First-principles data

Within r2SCAN-D4/SMD//B3LYP-D4, the bond-breaking attack of HF with HOAc on the Si–Si bond of the Si model cluster Si(SiH₃)F₂-SiH₃ in water (3 further explicit waters, etchant at 1 mol/L, its parts already together, associative path) (remark: this method missed its lab check; the change with temperature is unreliable; rough, as its top isn't a saddle; B3LYP-D4 and ωB97M-V disagree, so the saddle may be misplaced) is found to have a log10 of the per-bond transition state theory rate in s⁻¹ at 80 °C with 1 M preformed etchant complex of 1.0.
Within LC-ωPBE-D3(BJ)/SMD//B3LYP-D4, the aqueous cleavage of the Ge-Si bond of GeH3-SiH3 (a cluster model of SiGe) by OH⁻ (3 further explicit waters, etchant at 1 mol/L, direct path with no adduct) (remark: this method missed its lab check; the change with temperature is unreliable; ωB97M-V's barriers for Ge and SiGe are far above those from measured etch rates) is found to have a log10 of the Eyring rate constant per bond (s⁻¹) at 80 °C and 1 M etchant of -7.3.
the aqueous cleavage of the Ge-H bond of GeH3-H by F⁻ (3 further explicit waters, etchant at 1 mol/L, direct path with no adduct) was studied in ωB97M-V/C-PCM//B3LYP-D4 (remark: this method missed its lab check; the change with temperature is unreliable; ωB97M-V's barriers for Ge and SiGe are far above those from measured etch rates), where its log10 of the Eyring rate constant per bond (s⁻¹) at 80 °C and 1 M etchant equals -12.9.
Within LC-ωPBE-D3(BJ)/SMD//B3LYP-D4, HF attack on the phosphosilicate glass (PSG) model cluster Si(OH)₃-OPO(OH)₂ in water with rupture of the Si–O bond (3 further explicit waters, etchant at 1 mol/L, associative path) (remark: this method missed its lab check; the change with temperature is unreliable) is found to have a log10 of the Eyring rate constant per bond (s⁻¹) at 80 °C and 1 M etchant of 7.0.
Within LC-ωPBE-D3(BJ)/SMD//B3LYP-D4, the aqueous cleavage of the Ge-O bond of Ge(OH)2F-OGe(OH)3 (a cluster model of GeO2) by HF (3 further explicit waters, etchant at 1 mol/L, associative path) (remark: this method missed its lab check; the change with temperature is unreliable) is found to have a log10 of the Eyring rate constant per bond (s⁻¹) at 80 °C and 1 M etchant of 7.5.
Within LC-ωPBE-D3(BJ)/SMD//B3LYP-D4, the aqueous cleavage of the Si-O bond of Si(OSiH3)2(OH)-OSiH3 (a cluster model of SiO2) by water (helped by H2PO4⁻) (3 further explicit waters, etchant at 1 mol/L, associative path) (remark: this method missed its lab check; the change with temperature is unreliable) is found to have a log10 of the Eyring rate constant per bond (s⁻¹) at 80 °C and 1 M etchant of 2.0 and a log10 of the Eyring rate constant per bond (s⁻¹) at 160 °C and 1 M etchant of 2.0.
Within ωB97M-V/C-PCM//B3LYP-D4, Si-O bond breaking in silicon oxynitride (modeled by the cluster SiF₃-OSi(NH₂)₃) by H2O with assistance from H₃PO₄ in aqueous solution (3 further explicit waters, etchant at 1 mol/L, associative path) (remark: this method missed its lab check; the change with temperature is unreliable) is found to have a log10 of the Eyring rate constant per bond (s⁻¹) at 80 °C and 1 M etchant of 7.6 and a log10 of the Eyring rate constant per bond (s⁻¹) at 160 °C and 1 M etchant of 6.7.
Within LC-ωPBE-D3(BJ)/SMD//B3LYP-D4, SiF₃–CH₃ + OH⁻(aq) (Si–C cleavage, low-k SiCOH cluster model) (4 further explicit waters, etchant at 1 mol/L, associative path) (remark: this method missed its lab check; the change with temperature is unreliable) is found to have a log10 of the Eyring rate constant per bond (s⁻¹) at 80 °C and 1 M etchant of -6.8.
the Hf–N bond-breaking step in wet etching of surface-oxidized hafnium nitride by aqueous H₂O₂ (Hf(OH)₃-NH₂ cluster, no O–O scission) (3 further explicit waters, etchant at 1 mol/L, a path on which the metal first binds the new group) was studied in ωB97M-V/C-PCM//B3LYP-D4 (remark: this method missed its lab check; the change with temperature is unreliable; the metal has fewer neighbors than in many solids, so may react far more easily than its film; the metal may hold too few waters; ωB97M-V's barriers on metals are below measured ones), where its log10 of the Eyring rate constant per bond (s⁻¹) at 80 °C and 1 M etchant equals 4.5.
the aqueous cleavage of the Ge-Sn bond of Ge(OH)3-SnH3 (a cluster model of GeSn) by F⁻ (3 further explicit waters, etchant at 1 mol/L, associative path) was studied in ωB97M-V/C-PCM//B3LYP-D4 (remark: this method missed its lab check; the change with temperature is unreliable), where its log10 of the Eyring rate constant per bond (s⁻¹) at 80 °C and 1 M etchant equals -0.6.
Within r2SCAN-D4/SMD//B3LYP-D4, the breaking of the Ge-O bond in a cluster model of GeO₂, Ge(OH)₃-OGeH₃, on reaction with HF in the aqueous phase (3 further explicit waters, etchant at 1 mol/L, associative path) (remark: this method missed its lab check; the change with temperature is unreliable) is found to have a log10 of the Eyring rate constant per bond (s⁻¹) at 80 °C and 1 M etchant of 6.2.
Within r2SCAN-D4/SMD//B3LYP-D4, the aqueous oxidation of the Si-C bond of Si(OH)3-CH3 (a cluster model of a low-k organosilicate) by HO2⁻ (3 further explicit waters, etchant at 1 mol/L, multistep oxidation) (remark: this method missed its lab check; the change with temperature is unreliable) is found to have a log10 of the Eyring rate constant per bond (s⁻¹) at 80 °C and 1 M etchant of 1.6.
Within r2SCAN-D4/SMD//B3LYP-D4, the aqueous-phase hydrolysis of the Si-C linkage by H₃O⁺ in the SiF₃-CH₃ cluster representing a low-κ organosilicate dielectric (3 further explicit waters, etchant at 1 mol/L, associative path) (remark: this method missed its lab check; the change with temperature is unreliable; probably too high, as the hydronium must stay beside the bond) is found to have a log10 of the Eyring rate constant per bond (s⁻¹) at 80 °C and 1 M etchant of -13.2 and a log10 of the Eyring rate constant per bond (s⁻¹) at 160 °C and 1 M etchant of -10.4.
hydrolytic Si–N scission mediated by aqueous H₃PO₄ in a Si(NH₂)₂F-NH₂ cluster representing silicon nitride (3 further explicit waters, etchant at 1 mol/L, associative path) was studied in r2SCAN-D4/SMD//B3LYP-D4 (remark: this method missed its lab check; the change with temperature is unreliable; ωB97M-V's Si-N barriers are far below those from measured etch rates), where its log10 of the Eyring rate constant per bond (s⁻¹) at 80 °C and 1 M etchant equals -1.0 and its log10 of the Eyring rate constant per bond (s⁻¹) at 160 °C and 1 M etchant equals 1.5.
the hydrolysis of the Si-H bond of Si(GeH₃)₂(OH)-H (SiGe cluster model) in water (3 further explicit waters, in pure water, associative path) was studied in ωB97M-V/C-PCM//B3LYP-D4 (remark: this method missed its lab check; the change with temperature is unreliable), where its common logarithm of the transition-state theory (TST) rate per bond per second in pure water at 80 °C equals -4.6 and its common logarithm of the transition-state theory (TST) rate per bond per second in pure water at 160 °C equals -2.9.
Within ωB97M-V/C-PCM//B3LYP-D4, the reaction of HF₂⁻ with Ge(GeH₃)F₂-H (a germanium cluster model) in water that breaks the Ge–H bond (3 further explicit waters, etchant at 1 mol/L, associative path) (remark: this method missed its lab check; the change with temperature is unreliable; ωB97M-V's barriers for Ge and SiGe are far above those from measured etch rates) is found to have a log10 of the Eyring rate constant per bond (s⁻¹) at 80 °C and 1 M etchant of -3.5.
Within LC-ωPBE-D3(BJ)/SMD//B3LYP-D4, H₃O⁺-mediated Ga–As bond hydrolysis in Ga(OH)₂(H₂O)–AsH₂ (GaAs cluster model) in aqueous solution (3 further explicit waters, etchant at 1 mol/L, hydrolysis) (remark: this method missed its lab check; the change with temperature is unreliable; the metal has fewer neighbors than in many solids, so may react far more easily than its film; the metal may hold too few waters; ωB97M-V's barriers on metals are below measured ones) is found to have a log10 of the Eyring rate constant per bond (s⁻¹) at 80 °C and 1 M etchant of 3.8 and a log10 of the Eyring rate constant per bond (s⁻¹) at 160 °C and 1 M etchant of 3.4.
aqueous Si–O scission in a Si(OH)₂F-OSiH₃ cluster used to model SiO₂ (H2O as the attacking species, F⁻ as the assisting anion) (3 further explicit waters, etchant at 1 mol/L, associative path) was studied in DLPNO-CCSD(T)/CBS//B3LYP-D4 plus ωB97M-V/SMD solvation (remark: this method missed its lab check; the change with temperature is unreliable), where its log10 of the Eyring rate constant per bond (s⁻¹) at 80 °C and 1 M etchant equals 4.4.
the aqueous cleavage of the Si-O bond of Si(OH)F2-OSiH3 (a cluster model of SiO2) by H2SO4 (3 further explicit waters, etchant at 1 mol/L, its parts already together, associative path) was studied in r2SCAN-D4/SMD//B3LYP-D4 (remark: this method missed its lab check; the change with temperature is unreliable), where its log10 of the per-bond transition state theory rate in s⁻¹ at 80 °C with 1 M preformed etchant complex equals 1.2 and its log10 of the per-bond transition state theory rate in s⁻¹ at 160 °C with 1 M preformed etchant complex equals 1.5.
H₃PO₄-mediated B–O bond hydrolysis in B(OH)₂–OB(OH)₂ (B₂O₃ cluster model) in water (3 further explicit waters, etchant at 1 mol/L, associative path) was studied in PBE0-D3(BJ)/SMD//B3LYP-D4 (remark: this method missed its lab check; the change with temperature is unreliable), where its log10 of the Eyring rate constant per bond (s⁻¹) at 80 °C and 1 M etchant equals 4.8 and its log10 of the Eyring rate constant per bond (s⁻¹) at 160 °C and 1 M etchant equals 4.5.
the aqueous oxidation of the Ge-H bond of GeH(GeH3)2-H (a cluster model of germanium) by H2O2 with F⁻ (3 further explicit waters, etchant at 1 mol/L, its parts already together, one-step oxidation) was studied in LC-ωPBE-D3(BJ)/SMD//B3LYP-D4 (remark: this method missed its lab check; the change with temperature is unreliable; B3LYP-D4 and ωB97M-V disagree, so the saddle may be misplaced; ωB97M-V's barriers for Ge and SiGe are far above those from measured etch rates), where its log10 of the per-bond transition state theory rate in s⁻¹ at 80 °C with 1 M preformed etchant complex equals -15.7.
the Si-N cleavage reaction in the SiN_x wet etch by aqueous H₃PO₄ (model cluster Si(NHSiH₃)F₂-NHSiH₃) (3 further explicit waters, etchant at 1 mol/L, associative path) was studied in r2SCAN-D4/SMD//B3LYP-D4 (remark: this method missed its lab check; the change with temperature is unreliable; ωB97M-V's Si-N barriers are far below those from measured etch rates), where its log10 of the Eyring rate constant per bond (s⁻¹) at 80 °C and 1 M etchant equals 6.9 and its log10 of the Eyring rate constant per bond (s⁻¹) at 160 °C and 1 M etchant equals 6.1.
Within ωB97M-V/C-PCM//B3LYP-D4, Si–Ge hydrolysis (cluster: SiF₃-GeH₃, model for: SiGe, reagent and solvent: water) (3 further explicit waters, in pure water, associative path) (remark: this method missed its lab check; the change with temperature is unreliable; ωB97M-V's barriers for Ge and SiGe are far above those from measured etch rates) is found to have a common logarithm of the transition-state theory (TST) rate per bond per second in pure water at 80 °C of -1.1 and a common logarithm of the transition-state theory (TST) rate per bond per second in pure water at 160 °C of 0.0.
the aqueous reaction in which HF breaks the Ge-Ge bond of the Ge model cluster GeH₂(GeH₃)-GeH₃ (3 further explicit waters, etchant at 1 mol/L, direct path with no adduct) was studied in DLPNO-CCSD(T)/CBS//B3LYP-D4 plus ωB97M-V/SMD solvation (remark: this method missed its lab check; the change with temperature is unreliable; ωB97M-V's barriers for Ge and SiGe are far above those from measured etch rates), where its log10 of the Eyring rate constant per bond (s⁻¹) at 80 °C and 1 M etchant equals -15.0.